Sb2Te3, recoiling Te atom, tetradymite structure, bonded to 3 Sb, 140-atom cell at 0 K, at r2SCAN+rVV10's lattice, kicked along [0.68 -1 0.32 0.05], 28° from pointing at a bonded neighbour, on a line that passes 1.2 Å from the Te atom 4.1 Å ahead, one trajectory after a recoil of 18.8 eV
functional: r2SCAN molecular dynamics
kinetic energy of the primary knock-on atom at 80.44 fs: 1.96 eV
kinetic energy of the primary knock-on atom at 116.43 fs: 0.76 eV
kinetic energy of the primary knock-on atom at 180.17 fs: 0.17 eV
kinetic energy of the primary knock-on atom at 262.5 fs: 0.35 eV
kinetic energy of the primary knock-on atom at 397.5 fs: 0.43 eV
kinetic energy of the primary knock-on atom at 592.5 fs: 0.18 eV

Si2N2O, knocked-on silicon atom, sinoite structure, c < b < a, PKA bonded to 3 N and 1 O, 200-atom cell, 0 K, recoil along [-1 -0.34 0.94], 36° from the nearest bond direction, impact parameter 0.9 Å to the N atom 3.8 Å ahead, single trajectory at E_PKA = 32.6 eV
functional: r2SCAN molecular dynamics
kinetic energy of the primary knock-on atom at 37.44 fs: 6.01 eV
kinetic energy of the primary knock-on atom at 56.47 fs: 2.20 eV
kinetic energy of the primary knock-on atom at 81.71 fs: 1.69 eV
kinetic energy of the primary knock-on atom at 124.68 fs: 0.68 eV
kinetic energy of the primary knock-on atom at 185.62 fs: 0.35 eV
kinetic energy of the primary knock-on atom at 276.77 fs: 0.35 eV